First-principles data

HSE06 gives AlBAs2 (P-4m2) a calculated widest gap near the Fermi level of 1.237 eV and a calculated gap between filled and empty levels of 1.237 eV.
HSE06 predicts that Cs2Au2SnS4 (cesium gold tin sulfide) (Fddd) has a calculated widest gap near the Fermi level of 3.140 eV and a calculated gap between filled and empty levels of 3.140 eV.